Simulation summary

Within r²SCAN+rVV10, Sr2TeSe5 in P21212 is found to have a computed minimum direct band gap with spin-orbit coupling of 0.21 eV.
Within HSE06, CeCs2Br4Cl2 in No. 12 is found to have a computed E_gap of 2.60 eV.
Within r²SCAN+rVV10, Cu2BaSb3 in No. 139 is found to have an energy width ΔE of the hyperbolic window of 0.47 eV and an average interband contribution to Im(ε) in the 800–2500 nm range of 19.
Within r2SCAN, Ga2In2Ag in No. 72 is found to have a reflectivity at 450 nm of 80 %, a reflectivity at 550 nm of 81 %, a reflectivity at 633 nm of 82 % and a reflectivity at 650 nm of 82 %.
Within r2SCAN, Bi2CaO4 in No. 12 is found to have an energy separation ΔE to the next valence band of 0.12 eV.
Within r²SCAN+rVV10 shifted to the HSE06 gap, C2H6N8O4 in No. 2 is found to have a photon energy hν at the 1 per micron onset of direct absorption of 3.89 eV, a computed onset energy in excess of the band gap E_g of 0.04 eV, a photon energy hν at the 10 per micron onset of direct absorption of 4.75 eV, a direct-transition absorption coefficient α(589 nm) of 0.00 per μm and an ideal solar conversion efficiency of a 0.5 micron thick PV cell without phonon-assisted absorption of 0.1 %.
NaPu5Cl12 in C2/m was studied in r²SCAN+rVV10, where its computed total gap width in the non-metallic spin channel equals 5.56 eV.
Within r2SCAN, CoLaAs2 in No. 129 is found to have an average Bader charge of La of 1.54 e, an average Bader charge of Co of 0.06 e and an average Bader charge of As of -0.80 e.